Computed values

## orthorhombic YSbSe3 (Pnma)
DFT-r2SCAN results
shear modulus: 19 GPa
Young's modulus: 47 GPa

## hexagonal Zr-Zn-Sn compound Zr5ZnSn3 (P6_3/mcm)
DFT-r2SCAN results
shear modulus: 75 GPa
Young's modulus: 184 GPa